DFT results

Task: estimate the DFT (r2SCAN) result for a (114)-oriented Pt3Sb surface (space group I4/mmm).
Answer: workfunction 5.1 eV

Task: estimate the DFT (r2SCAN) result for interstitial H in Mo5As4 (space group I4/m).
Answer: binding energy of an extra hydrogen atom to the host lattice -0.55 eV, ΔV on adding one H atom 3.6 Å^3 and difference in total cell magnetic moment (with minus without one interstitial H atom) 0.00 μ_B

Q: What does DFT (r2SCAN) give for Zr5Sb4 (space group P63/mcm)?
A: The net magnetization is 0.0 μB per atom.

Task: estimate the DFT (r2SCAN) result for the (001) surface of chopinite Mg3(PO4)2 (space group P21/c).
Answer: surface energy σ 0.7 J/m²

Q: What does DFT (r2SCAN) give for Li3Y7Ge2S8 (space group R3m)?
A: The formation energy per atom is -1.9 eV atom⁻¹.

Q: What does r2SCAN+rVV10 give for Sn2O2I (space group I4/mmm)?
A: The shear modulus is 31 GPa and the E-modulus is 79 GPa.

Q: What does r2SCAN+rVV10 give for NaBa2La4Ni2Zn16Si2 (space group I4/mmm)?
A: The mass density is 6.02 g/cm^3, the energy relative to competing phases is 14 meV/atom, the energy of cohesion is 2.94 eV atom⁻¹ and the D(EF) is 0.59 per eV per atom.

Q: What does DFT (r2SCAN) give for Co4Ga3Ge (space group Im-3m)?
A: The mean atomic volume is 12 Å^3/atom.

Q: What does HSE06 with spin-orbit coupling give for SiSe (space group Cmcm)?
A: The computed energy gap is 0.5 eV.

Task: estimate the DFT (r2SCAN) result for Hf2SnO5 (space group Pca21).
Answer: compression modulus 81 GPa

Task: estimate the DFT (r2SCAN) result for SnTaO3 (space group C2).
Answer: compression modulus 72 GPa

Q: What does DFT (r2SCAN) give for a neutral Se vacancy in Pd8Zn2Se (space group P4/mmm)?
A: The net moment change per monovacancy (ΔM_vac) is 0.00 μ_B.

Q: What does DFT (r2SCAN) give for Li2PdAl (space group P42/mmc)?
A: The net magnetization is 0.0 μB per atom.

Task: estimate the r2SCAN+rVV10, for its lowest face result for Hf4Nb8TlSi12Sb8Te4 (space group Cmmm).
Answer: surface energy 0.28 J/m² and Φ 3.33 eV

Task: estimate the r2SCAN+rVV10 result for Hg9Te (space group R3m).
Answer: formation energy per atom 0.0 eV atom⁻¹

Task: estimate the DFT-PBEsol result for KBaScWO6 (space group F-43m).
Answer: mass density 6.34 g/cm^3 and energy relative to competing phases -8 meV/atom

Task: estimate the r2SCAN+rVV10, from the Fermi surface result for Na5Al32Ge4 (space group P-4m2).
Answer: direction-averaged plasma frequency 5.93 eV

Task: estimate the r2SCANh result for RhNbO4 (space group Pbcn).
Answer: formation energy per atom -2.1 eV atom⁻¹

Task: estimate the the study of adsorption in HSE06 (starting from r2SCAN+rVV10's structures) result for a (010)-oriented Ba13In14OSe12 surface (space group Cm) (remark: on one of two sides that nearly tie).
Answer: HSE06 ΔE_ads(H) 0.58 eV

Task: estimate the hybrid DFT (HSE06) result for (As4SeS2)(As4S3)2 (space group P-1).
Answer: computed energy gap 2.7 eV

Q: What does DFT (r2SCAN) give for ZrTa2AlC2 (space group P63/mmc)?
A: The formation energy per atom is -0.7 eV atom⁻¹.

Task: estimate the DFT (r2SCAN) result for V_O (q = 0) in MoTeO6 (space group R-3).
Answer: net moment change per monovacancy (ΔM_vac) 0.00 μ_B

Q: What does DFT (r2SCAN) give for a (010)-oriented Zr2Si3Te surface (space group Cmcm)?
A: The surface energy σ is 0.1 J/m².

Task: estimate the hybrid DFT (HSE06) result for Ba3PbBi4O12 (space group P1).
Answer: computed energy gap 0.7 eV

Q: What does hybrid DFT (HSE06) give for Cs2NiTeS2 (space group P21/m)?
A: The computed minimum direct band gap is 2.07 eV and the computed band gap including spin-orbit coupling is 2.07 eV.

Task: estimate the the study of adsorption in HSE06 (starting from r2SCAN+rVV10's structures) result for a (110)-oriented CdCoS2 surface (space group I-42d).
Answer: CO adsorption energy (HSE06) -0.69 eV

Q: What does r2SCAN+rVV10 give for KAc2AsTe2 (space group P-3m1)?
A: The net magnetization is 0.0 μB per atom.

Task: estimate the r2SCAN+rVV10 result for GaAlS3 (space group P3c1).
Answer: E_exf 20.0 meV Å⁻²

Q: What does r2SCAN+rVV10 give for Ba2PtZrO6 (space group Fm-3m)?
A: The mass density is 7.95 g/cm^3, the energy relative to competing phases is -10 meV/atom and the energy of cohesion is 6.10 eV atom⁻¹.

Task: estimate the DD-RSH-CAM with spin-orbit coupling result for zinc tin diphosphide (space group Cm).
Answer: computed DD-RSH-CAM minimum direct gap minus fundamental gap 0.00 eV

Task: estimate the DFT (r2SCAN) result for Ti5TaC2N4 (space group Cmmm).
Answer: formation energy per atom -1.6 eV atom⁻¹

Q: What does DFT (r2SCAN) give for Tl2CdO2 (space group P63mc) (elements: metals)?
A: The energy cost of the most favourable interchange of two atoms of different species is 1.88 eV.